We ran GGA-PBE on a slab model of the (110) surface of CoPt intermetallic (about 11 Å thick) and found that its WF is 5.11 eV.

We ran MACE-MPA-0 (machine-learned potential) on Al3NP2 (Pm, #6) and found that its polycrystalline shear wave velocity is 4.251 km s⁻¹ and its Debye temperature from elastic constants is 554.0 K.

We ran HSE06@PBE on PbC2O4 (P-1) and found that its calculated E_g (direct) is 4.120 eV.

When the (100) facet of ordered Si0.5Ge0.5 (Pmma, #51) (7.9 Å film, hydrogen-capped) is calculated with GGA-PBE, the electron affinity is 3.33 eV.

When the (10-10) facet of LiZrTa intermetallic (P6_3/mmc, #194) (12.4 Å film) is calculated with GGA-PBE, the average DOS within approximately ±0.2 eV of the Fermi level is 1.065 states/eV per atom.

We ran GGA-PBEsol on B on the Si site in C2HfSi (R3m, #160) (1 in 7) (remark: doubtful) and found that its substitution energy E_sub is 3.38 eV.

We ran PET-OMat-S+D3(BJ) (machine-learned potential) on the (0001) facet of alpha-O3Rh2 (7.0 Å film) and found that its surface energy per unit area is 1.64 J/m2.

We ran MS2 on the neutral O vacancy (site 1 of 2) in GeMg2O6Si (R3, #146) (40-atom cell) and found that its calculated largest spacing between adjacent energy levels near the Fermi level is 3.130 eV and its calculated HOMO-LUMO energy gap ΔE_HL is 3.130 eV.